First-principles data

Compound  Symmetry  System  Theory  Remark  Enthalpy of formation [eV atom⁻¹]  experimental value
ordered Si0.75Ge0.25PBr  C2  -  rev-vdW-DF2  -  -0.08  -
ordered In0.2Ga0.2Al0.6Sb  Cm  -  DFT-PBEsol  -  -0.10  -
Mg2SiGeP4  I-4  -  PET-OMat-S (machine-learned potential)  -  -0.38  -
Mg5CdSeTe5  Cm  -  DFT-r2SCAN  doubtful: it includes the strain energy of another functional's geometry  -1.03  -
MgGeO3  C2/m  -  DFT (LDA)  doubtful: it includes the strain energy of another functional's geometry  -2.40  MgGeO3 (phase not stated): formation enthalpy -1208.3 kJ/mol (298 K)
Cs2SnI6 double perovskite  -  -  DFT-r2SCAN  doubtful: it includes the strain energy of another functional's geometry  -1.22  -
scheelite ThGeO4  -  -  r2SCAN+D3(BJ)-ATM  -  -3.05  -
ordered In0.8Ga0.2As  Imm2  -  PBEsol+D3(BJ)  -  -0.17  -
Ba2SrZrSn2O9  P3m1  -  DFT-PBE  -  -2.56  -
Nb1 S2 Se4 Te2 W3  -  freestanding sheet  DFT-r2SCAN  -  -0.61  -
ordered Sn0.25Si0.5Ge0.25O2  P-1  -  DFT-PBEsol  -  -2.23  -
WMoTe4  Cm  sheet, 1 layer  DFT-r2SCAN  doubtful: it includes the strain energy of another functional's geometry  -0.18  -
Mo1 S4 Se2 W2  -  freestanding sheet  DFT-PBEsol  -  -0.82  -
ordered Mg0.8Zn0.2O  I4/mmm  -  MACE-MPA-0+D3(BJ) (machine-learned potential)  -  -2.67  -
Pt1 S1 Se5 Sn2  Cm  -  DFT-PBE  doubtful: it includes the strain energy of another functional's geometry  -0.35  -
Li1 O3 Ta1  C2/m  -  revPBE  -  -2.61  Li1 O3 Ta1 (hexagonal, R3c): formation enthalpy -1419.2 kJ/mol (298 K)
Br1 P1 Zn2  R3m  -  PBE+D3(BJ)  -  -0.41  -
HfZrSi2  P21/c  -  r2SCAN+SOC  doubtful: it includes the strain energy of another functional's geometry  -0.92  -
ScZnInO4  R3m  -  MACE-MPA-0 (machine-learned potential)  -  -2.33  -
ordered Sn0.8Ge0.2S0.6Te0.4  R3m  -  DFT-PBE  doubtful: it includes the strain energy of another functional's geometry  -0.29  -
Ge1 Sb1 Sc1 Se1 Te3  Pm  -  DFT-PBE  doubtful: it includes the strain energy of another functional's geometry  -0.56  -
ordered Sn0.5Ge0.5S0.5Se0.5  Pmn2_1  -  DFT-r2SCAN  doubtful: it includes the strain energy of another functional's geometry  -0.34  -
Bi2 La1 Li3  P-3m1  -  DFT-r2SCAN  doubtful: it includes the strain energy of another functional's geometry  -0.87  -
ordered InP0.25As0.5Sb0.25  Cmmm  -  DFT (LDA)  doubtful: it includes the strain energy of another functional's geometry  -0.03  -
ordered Cd0.5Zn0.5S0.5Se0.5  Pmc2_1  -  PBEsol+D3(BJ)  doubtful: it includes the strain energy of another functional's geometry  -0.62  -
ordered NbS1.25Te0.75  Cm  -  DFT (LDA)  doubtful: it includes the strain energy of another functional's geometry  -1.00  -
ScGaAl2P4  Pm  -  PET-OMat-S+D3(BJ) (machine-learned potential)  -  -0.58  -
ordered InAs0.75Sb0.25  I-42m  -  DFT-r2SCAN  doubtful: it includes the strain energy of another functional's geometry  -0.35  -
As1 Ga3 In3 P1 Sb4  Cm  -  DFT-PBE  -  -0.15  -
Ga2TeSe  R3m  -  PET-OMat-S (machine-learned potential)  doubtful: it includes the strain energy of another functional's geometry  -0.44  -
Hf1 S5 Se1 Sn2  -  freestanding sheet  PET-OMat-S (machine-learned potential)  -  -0.74  -
Al4 Co1 Rh1  R-3m  -  WC  doubtful: it includes the strain energy of another functional's geometry  -0.49  -